Simulation summary

a (001) superlattice of perovskite SrTiO3 and BaTiO3, 2 and 2 cation planes in turn, stress-free by LDA (remark: not checked against measurements) -> excess energy over a mechanical mixture of 0.5 perovskite SrTiO3 and 0.5 perovskite BaTiO3 16.0 meV per formula unit